| formula | space group | case | functional | remark | result | lab value |
|---|---|---|---|---|---|---|
| InGaAl2P4 | Amm2, #38 | - | GLLB-SC | - | calculated direct gap Eg,dir 2.360 eV | - |
| BeZnGe2N4 | I-4 | - | HSE06 | - | calculated energy band gap 3.86 eV | - |
| Sr3Ga2SnSi | Imm2, #44 | - | HSE06 | - | Debye temperature from elastic constants 284.0 K | - |
| Ag2MgGeS2Te2 | Fmm2, #42 | - | HSE06 | - | mean atomic volume 27.0 Å3/atom | - |
| trigonal BaSi2 | P-3m1 | -1.5% biaxial strain in the (0001) plane | PBEsol+D3 | - | calculated energy band gap 0.00 eV | unstrained BaSi2 (phase not stated): band gap 1.3 eV (approximate value) |
| Hf5C | R-3m | - | rVV10 | without LO-TO splitting | maximum zone-center phonon frequency (no LO-TO splitting) 577 cm⁻¹ | - |
| Ag2Br3Cl | Pm | - | rVV10 | - | a-axis length 6.826 angstrom; cell parameter along the b axis 3.786 angstrom; unit-cell parameter c 6.983 angstrom; density 4.984 g cm⁻³; average nearest-neighbor distance 2.609 angstrom; β angle of the conventional unit cell 115.0 ° | - |
| Re4CoNiSn6 | Immm | - | PBEsol | - | transverse wave speed cT in a polycrystalline solid 2.528 km/s; Debye temperature from elastic constants 315.0 K | - |
| dimolybdenum carbide | P-31m, #162 | - | PBEsol+DMFT | - | largest persistent d-electron local moment in the paramagnet 0.080 μB; max. d-shell μ_inst 1.748 μB; quasiparticle mass enhancement 1/Z 1.107 | - |
| Ag2SiSe3 | C2/c, #15 | using the Ag2SiS3 cell parameters | HISS | - | calculated energy band gap 0.95 eV | - |
| Cs2AuCl | R-3m, #166 | - | PBEsol | - | static relative permittivity 6.4 | - |
| Hf2SSe3 | C2/m, #12 | - | rVV10 | - | lowest optical-branch frequency at the BZ center (negative for an imaginary mode) 40.23 cm⁻¹ | - |